Calculated properties

Compound, Symmetry, Functional, Remark, SrTa2O6–SrTa2S6 mixing energy (P-31m endmembers as reference) [meV atom⁻¹]
SrTa2S5O, Cm, PBEsol, doubtful: the cell and its end members may not have kept one structure, -13.53